DFT results

Formula; Space group; Case; Method; Remark; Hole effective mass (harmonic mean over directions) [m_e]
ordered Hf0.5Ti0.5O2; Pc; -; GGA-PBEsol; -; 1.152
Rb2GeSe3; C2/m; (001) in-plane biaxial strain of -1.5%; DFT-LDA; -; 1.507
Pb2CaMoO6; Fm-3m; -; GGA-PBE; doubtful; 2.011
Ca2ZrTiO6; Amm2; -; r²SCAN+rVV10; doubtful; 1.701